DFT results

According to r2SCANh, hafnium tungstate [C2/c, No. 15] has a formation energy of -2.67 eV per atom.